Calculated properties

HSE run on Co2S25 (P1), middle pair (remark: doubtful: it includes the strain energy of another functional's geometry) finished: pair interaction energy (negative = attractive) = -0.670 eV
GGA-PBEsol run on NiCu2Al (Cm), neutral Cu-on-Ni antisite, 36-atom cell finished: N(E) within ~0.4 eV of E_F = 0.464 states/eV per atom
r²SCAN+rVV10 run on cubic MnTa (Pm-3m), (110) slab, thickness t = 10.7 Å finished: calculated E_g = 0.00 eV
GGA-PBEsol run on monoclinic GeMnO3 (C2/c), (001) slab, thickness t = 10.3 Å (remark: not the ground state) finished: largest on-site spin moment = 4.252 Bohr magnetons